Ti5NbN6 (C2/m) / GGA-PBEsol / shortest distance from Nb to its first shell of neighbours 2.160 Å / longest distance from Nb to its first shell of neighbours 2.170 Å
TaNb3V2C3 (Cm) / GGA-PBEsol / shortest distance from Nb to its first shell of neighbours 2.133 Å / longest distance from Nb to its first shell of neighbours 2.215 Å